First-principles data

At the HSE level, gadolinium dioxycarbonate (space group Cmcm) shows a calculated Eg (direct) of 5.84 eV.
At the HSE level, ordered In₀.₅Ga₀.₅F₃ (space group P3̄1c) shows a calculated Eg (direct) of 7.00 eV and a calculated SOC-corrected band gap of 6.89 eV.
According to r²SCAN, CaZnOSe (space group Pnma) has a calculated Eg (direct) of 2.66 eV.
At the HSE level, Sm₂(C₄O₄)₃·4H₂O (space group P2₁/c) (remark: 4f levels left out) shows a calculated Eg (direct) of 4.09 eV.
At the HSE level, Li₃Mn₂TaS₆ (space group C2/m) shows a calculated Eg (direct) of 1.35 eV and a calculated SOC-corrected band gap of 1.26 eV.
At the HSE level, CsCdBrCl2 (space group P4/mmm) shows a calculated Eg (direct) of 3.21 eV and a calculated SOC-corrected band gap of 2.55 eV.
At the r2SCAN+rVV10 level, orthorhombic technetium(VI) fluoride shows a calculated Eg (direct) of 0.20 eV.
At the r2SCAN+rVV10 level, Rb₂Ca₂SbP (space group P4mm) shows a calculated Eg (direct) of 2.00 eV and a calculated SOC-corrected band gap of 1.85 eV.
According to r2SCAN+rVV10, C₁₂H₁₂Br₃N₂Sb (space group P1̄) has a calculated Eg (direct) of 2.67 eV and a calculated SOC-corrected band gap of 2.64 eV.
At the HSE level, Mn(NH₃)₂I₂ (space group C2/m) shows a calculated Eg (direct) of 4.33 eV and a calculated SOC-corrected band gap of 4.25 eV.
At the HSE level, K₃Ce₂YS₆ (space group C2/m) shows a calculated Eg (direct) of 2.96 eV.
According to r²SCAN, KRhF₆ (space group R3̄) has a calculated Eg (direct) of 0.42 eV.
According to r2SCAN+rVV10, BaYCuTe₃ (space group P2₁/m) has a calculated Eg (direct) of 0.55 eV and a calculated SOC-corrected band gap of 0.47 eV.
At the r2SCAN+rVV10 level, Tl₃IBr₄ (space group Pmmn) shows a calculated Eg (direct) of 1.10 eV and a calculated SOC-corrected band gap of 1.13 eV.
At the r2SCAN+rVV10 level, RbTlTcCl₆ (space group P3̄1c) shows a calculated Eg (direct) of 2.06 eV and a calculated SOC-corrected band gap of 1.93 eV.
According to HSE, TlAgV₂O₆ (space group C2/c) has a calculated Eg (direct) of 3.61 eV, a calculated SOC-corrected band gap of 3.54 eV and a calculated lowest direct energy gap with spin–orbit effects of 3.57 eV.